First-principles data

compound & symmetry & method & compression modulus [GPa] \\
\hline
palladium silicide & P-62m & DFT-r2SCAN & 194 \\